Simulation summary

crystal & space group & theory & remark & net magnetic moment μ [Bohr magnetons per atom] \\
\hline
La327 (La$_3$Ni$_2$O$_7$) & I4/mmm & r2SCAN & - & 0.00 \\
CsAgBr$_3$ & Cmc2$_1$ & r2SCAN & - & 0.00 \\
Na$_6$Ge$_2$O$_7$ & C2 & r2SCAN & - & 0.00 \\
TmTa2Ru4Ga & P4/mmm & r2SCAN & 4f moments left out & 0.00 \\
Eu$_3$Pt$_3$Si$_2$P & P$\bar{6}$2m & r²SCAN+rVV10 & the magnetic order is undecided & 2.27 \\
Li$_5$V$_3$O$_8$ & C2 & r2SCAN & - & 0.12 \\
RbNb(AsO$_4$)$_2$ & C2/m & r2SCAN & - & 0.00 \\
LaY2Ir9 & R-3m & r2SCAN & - & 0.00 \\
PdMoF$_8$ & Ima2 & r²SCAN+U & - & 0.00 \\
K$_3$ZnH$_5$ & I4/mcm & r²SCAN+rVV10 & - & 0.00 \\
Cd2MnI6 & P-31m & r²SCAN+rVV10 & - & 0.00 \\
KNaCdTe$_2$ & P2/m & r2SCAN & - & 0.00 \\
BeMnO3 & R-3c & r²SCAN+U & - & 0.00 \\
Rb2LiScF6 & P63mc & r2SCAN & - & 0.00 \\
Ba$_3$ZnAl$_2$Si$_3$ & P$\bar{6}$2m & r2SCAN & - & 0.06 \\
LaRhSbO6 & P312 & r2SCAN & - & 0.11 \\